formula; system; method; remark; shortest bond length Hf-F [Å]; longest bond length Hf-F [Å]; shortest bond length Hf-O [Å]; longest bond length Hf-O [Å]; bond length Hf-O (to the adsorbate) [Å]
fluorinated (1̄11) facet of m-HfO₂ (θ_F = 18.3 nm⁻²); "surface Hf atom (bonded to 3 F and 4 O, and to O of the adsorbate; 2.7 Å below the adsorbate-free surface's top heavy atom) beside adsorbed atomic O, coverage 0.76 per nm²"; r2SCAN+rVV10; "the surface is metastable, as it has a lower form; a bond of the surface opens"; 1.99; 2.23; 2.07; 2.21; 2.23